According to r2SCAN on HSE06 geometries, a tungsten–vacancy defect pair (W_In–v_In) in bixbyite diindium trioxide in Ia-3, #206 (charge +1, spin 1/2, on the In site with 6 O at a mean 2.18 Å and the In site with 6 O at a mean 2.19 Å, about C1 symmetry, nucleus: In with 6 O at 2.11 to 2.22 Å, 2.16 Å from the atom with the most spin) (remark: this charge is never the stable one; the isotropic part lacks core polarization) has a ¹¹⁵In isotropic hyperfine constant of -132 MHz and a b(¹¹⁵In) (A∥ = a + 2b) of -2.13 MHz.
At the TASK level, an O vacancy near the interface of ZrO2/SiO2 on Si(001) (4.7 Å into the amorphous ZrO2 from interface 3, the second interface of SiO2 with ZrO2, at a site bonded to 3 Zr) (remark: one site in one model; not converged with the cell's size; the same calculation in HSE06 missed its lab check) shows an effective Hubbard correlation energy U of the defect at charge 0 of 0.45 eV.
According to harmonic transition-state theory on r2SCAN+rVV10//rev-vdW-DF2, the reaction MoNF5* + H* → MoNF4* + HF* on Mo/N-terminated β-Mo2N(001) (remark: the same calculation in rev-vdW-DF2 missed its lab check on barriers; may include the slab's own magnetism; the program warned about an electronic state; the path's real top is probably higher; only an estimate, as no saddle converged) has a log₁₀(k1/s⁻¹), forward step, per site with θ = 1 for each adsorbed reactant, T = 200 °C of -2.9, a log₁₀(k1/s⁻¹), forward step, per site with θ = 1 for each adsorbed reactant, T = 300 °C of -0.2, a log₁₀(k1/s⁻¹), forward step, per site with θ = 1 for each adsorbed reactant, T = 400 °C of 1.8 and a log10 of the backward rate constant in site⁻¹ s⁻¹ at 300 °C and unit coverages of 2.1.
According to RPBE, diffusion of the Ir vacancy along the Σ5 (310)[001] symmetric tilt grain boundary in CsCl-type IrAl (remark: not checked against measurements) has a migration barrier in the easiest direction minus the bulk's, plus the segregation energy of -1.11 eV.
According to PBEsol on r2SCAN+rVV10 geometries, a c-HfO2 (111) slab in vacuum (Fm-3m, 5 cation layers) (with 2 × (O replaced by 2 F) on each face per 44 Å² cell) (remark: not checked against measurements; the film left that phase as it relaxed, and what it became depends on the search; the bare film was held to its symmetry) has a substitution energy per O replaced with 2 F, relative to the clean slab, with HF as reactant and H2O as by-product (negative if exothermic) of -2.185 eV.
At the r2SCAN+rVV10 level, a loss peak (mostly the C-C stretch of CH3 bonded to C) in the infrared difference spectrum (after less before, reacting groups only, field normal to the surface, 20 cm-1 line width) of the step (O)2Hf(NEtMe)2* + H2O → (O)2Hf(NEtMe)(OH)* + HNEtMe (earlier: Hf(NEtMe)4 binds at O-H and loses NEtMe as HNEtMe, then the grafted group loses NEtMe as HNEtMe to another O-H) on amorphous SiO2 with 4.1 OH per nm² (1.5 nm² cell) (remark: not checked against measurements; one small patch, and a learned potential made the glass; the product may have lower forms) shows an infrared (IR) absorption intensity lost per simulation cell, as for one line of the same height of 180 km/mol.
At the DFT-HSE06 level, an O vacancy with added F near the interface of HfO2/SiO2 on Si(001) (0.1 Å into the amorphous SiO2 from interface 1, the upper (001) face of Si against SiO2) (remark: one site in one model; not checked against measurements) shows an E_bind of F (isolated-atom reference, positive = stable against loss of the atom), same charge 0 with and without the atom of 3.69 eV, an E_bind of F (isolated-atom reference, positive = stable against loss of the atom), same charge -1 with and without the atom of 5.97 eV, a dissociation energy to release a free F atom with the Fermi level at the VBM of Si (positive if bound) of 4.64 eV, an energy gained on binding a free fluorine atom when the Fermi level lies at silicon mid-gap of 4.08 eV and a binding energy Eb with respect to a free F atom (EF at the Si CBM, Eb > 0 if bound) of 3.97 eV.
According to transition-state theory on r2SCAN+rVV10, the reaction Mg-O + NH3 → Mg-NH2 + H-O of one molecule with one Mg-O bond in MgSiO3 in non-crystalline form (at one 2.09 Å bond picked as typical, with the attacked Mg bonded to 5 O, and the leaving O to 1 Si and 3 Mg at angles of 91°, 95° and 104° to the bond) (remark: not checked against measurements; a learned potential made the glass; other bonds change too; may be several orders of magnitude too high; the search is unsure in glasses with a metal; rough, as the saddle's unstable mode wasn't resolved; a higher saddle may lie on the way; no tunnelling or back reaction) has a decadic logarithm of the rate in s⁻¹, normalised per bond, with the dissolved molecules in equilibrium with 1 bar of gas at 25 °C of -38.0.
At the DFT-r2SCAN level, an O vacancy with added 2 F near the interface of monoclinic HfO2(001) on amorphous SiO2 (0.7 Å into the monoclinic HfO2 from interface 1) (remark: one site in one model; a metastable level in HSE06; the same calculation in HSE06 missed its lab check) shows a (+1/0) charge transition level above the VBM of monoclinic HfO2 of 0.52 eV.
At the r2SCAN+rVV10//rev-vdW-DF2 level, CH3NC(CH3)NCH2 on Si-precovered Ru(10-15) (17.7 Si/nm²) (1.35 nm² cell) (remark: the same calculation in rev-vdW-DF2 missed its lab check on clean surfaces; an adsorbed state may be short-lived; the layer is metastable) shows an Ead (negative = bound) of -4.08 eV and a change in E_ads with respect to the pristine surface (positive = less strongly bound) of 0.04 eV.
According to RPBE, diffusion of the pair of substitutional Al and a vacancy on Si sites along the (211) twin boundary in C11b MoSi2 (remark: not checked against measurements) has a ΔEm ([1-20]) of 1.51 eV, a ΔEm ([21-5]) of 1.51 eV and a minimum migration barrier over directions, relative to the bulk value of 0.95 eV.
According to DFT-r2SCAN, an O atom (bonded to 3 In; 2.85 Å from the defect) at an O vacancy holding one H (charge +1; as H on metal; the missing O was bonded to 3 In and 1 Ga; nearest metals Ga at 1.7 Å, In at 2.4 Å, In at 2.4 Å, In at 2.8 Å and Zn at 3.5 Å) in amorphous multicomponent oxide with In, Ga and Zn cations in a mole ratio of 5:1:6 (remark: not checked against measurements; a learned potential made the glass; without the cell's charged background, about 0.2 eV higher per unit of positive charge; with the core hole its sign may differ) has an initial-state O 1s binding energy relative to the average for oxygen in the defect-free film of 0.04 eV and an O 1s binding energy shift without final-state effects, relative to the same atom in the absence of the defect of 0.34 eV.
At the HISS level, defect complex of C_O and H near the interface of amorphous Al2O3 on amorphous InGaZnO4 (6.3 Å into the amorphous InGaZnO4 from interface 2) (remark: one site in one model; one charge is only metastable; the passivant doesn't stay bonded at the defect; the defect moves or rebonds away from this site; includes a wider rearrangement of the stack; an unsure charge correction; its depth differs with its charge; the same calculation in HSE06 missed its lab check) shows an ε(+7/+5) − E_VBM, a-InGaZnO4 of 5.48 eV.
According to ωB97X-D3(BJ), gas-phase ligand exchange between MoOCl3 and Zn(C2H5)2 to form MoO(C2H5)Cl2 and Zn(C2H5)Cl has a Mo-C bond length in the first product (bond formed by the reaction) of 2.08 angstrom, a Mo–C Mayer bond order in the first product (new bond) of 1.09, a net atomic charge of Mo in the first product by Hirshfeld partitioning of 0.74 e, a newly formed Zn–Cl bond distance in product 2 of 2.11 angstrom, a Mayer bond order of the new Zn-Cl bond in the second product of 1.02 and a Hirshfeld charge at the Zn center of the second product of 0.50 e.
At the B3LYP-D4/C-PCM level, the first transition state in the aqueous cleavage of the B-O bond of B(OH)F-OSi(OH)3 (a cluster model of borosilicate glass) by HF with HCl (3 further explicit waters, etchant at 1 mol/L, its parts already together, associative path; at this point: B-F forms and H transfer) shows a boron–oxygen separation along the bond to the leaving group of 1.367 angstrom, a magnitude of the imaginary wavenumber of 312 cm⁻¹, a boron–fluorine separation along the forming bond of 2.002 angstrom and a ∠(incoming group···central atom–leaving group) of 100 degrees.
According to DFT-r2SCAN, an O atom (bonded to 3 In and 1 Zn; 3.55 Å from the defect) at an O vacancy (charge 0; the missing O was bonded to 1 In and 3 Zn; nearest metals Zn at 1.7 Å, In at 1.8 Å, Zn at 2.1 Å, Zn at 2.2 Å and Zn at 3.2 Å) in amorphous indium-zinc oxide (1:5 In:Zn) (remark: such values missed their lab check; a learned potential made the glass; includes a lasting rearrangement of the glass) has a NQCC C_Q for ¹⁷O of 1.97 MHz and an EFG asymmetry parameter η of 0.76.
According to r2SCAN on HSE06 geometries, lead incorporated on the zirconium sublattice (Pb_Zr) in monoclinic zirconium(IV) oxide (charge +1, spin 1/2, about C1 symmetry, nucleus: Zr with 7 O at 2.06 to 2.28 Å, 2.13 Å from the atom with the most spin) has a quadrupole interaction constant eQV_zz/h for zirconium-91 of -22.1 MHz and an atomic spin population (Voronoi partitioning) of -0.007 electrons.
According to RPBE//rev-vdW-DF2, the reaction Zr(N(CH3)2)3(Cp)* → Zr(cyclo[CCHCHCHCH])(N(CH3)2)3* + H* on Si-terminated ZrSi2(021) (axes c < a < b) (remark: the reactant is unbound in this method, so this means little) has a barrier height from the adsorbed reactant to the transition state of 1.09 eV.
According to r2SCAN+rVV10, an O atom (in C9H21O3Ti; bonded to C and Ti; one of 3 alike) of the adsorbed product of the step O-H* + Ti(OiPr)4 → O-Ti(OiPr)3* + iPrOH on Ge(100)(2×1) with 0.5 ML OH and 0.5 ML H paired on each dimer, with OH confined to one side of the row (coverage 0.78 per nm²) (remark: the product may have lower forms) has an O-C bond distance of 1.42 angstrom, an O-Ti bond distance of 1.80 angstrom and a vertical position with respect to the top non-H surface atom prior to adsorption of 1.3 angstrom.
At the ωB97M-V//ωB97X-D3(BJ) level, NbCl4(C2H4)⁺ formation from gas-phase NbCl5(C2H4) (e⁻ + NbCl5(C2H4) → NbCl4(C2H4)⁺ + Cl + 2e⁻) (remark: not checked against measurements) shows a minimum energy thermochemically required for the reaction at 0 K of 10.46 eV.
At the DFT-r2SCAN level, a regular Si-O bond near the interface of HfO2 on Si(001) (0.4 Å into the Si from interface 1, the upper (001) face of Si against HfO2, total charge 0, reaction: Si-O + H2 → Si-H + H-O) (remark: one path at one site in one model; not checked against measurements) shows an energy of the initial state with respect to the neutral site plus free H2 of 0.41 eV, a transition-state energy relative to the isolated neutral site and gas-phase H2 of 2.55 eV and a final-state energy, EFS, with the bare neutral site and H2 in the gas phase as the energy zero of 2.44 eV.
At the r2SCAN+rVV10 level, the ligand transfer F* + Al(CH3)3 → CH3* + AlF(CH3)2, which hands CH3 to a top Al atom (originally bonded to 2 O and 2 F; already with 1 CH3 in place of as many F) on fluorinated α-Al2O3(0001), with 10.2 F per nm² (1.37 nm² cell) (remark: not checked against measurements; the starting surface has a lower form) shows an energy of the deepest minimum found relative to the separated reactants of -2.35 eV.
At the B3LYP-D4/C-PCM level, the first intermediate (IM1) of the aqueous SiF3-Ge(GeH3)3 + HF reaction (Si–Ge cleavage, SiGe cluster model) (3 further explicit waters, etchant at 1 mol/L, associative path; at this point: adduct) shows a silicon–germanium separation along the bond to the leaving group of 2.391 angstrom.
According to HSE06 on r2SCAN geometries, an O atom (bonded to 4 Zn; 3.74 Å from the defect) at interstitial H (charge -1; as a hydroxyl; nearest metals Zn at 2.5 Å, Zn at 2.5 Å, Zn at 2.6 Å, Zn at 2.6 Å and Zn at 2.9 Å) in amorphous Ga-Zn oxide (Ga:Zn = 1:5) (remark: such values missed their lab check; a learned potential made the glass; it may ionize in a larger cell; metals trap two of the electrons, and in HSE06 such forms are almost never as stable as charge +1; includes a lasting rearrangement of the glass) has a NQCC C_Q for ¹⁷O of -2.10 MHz.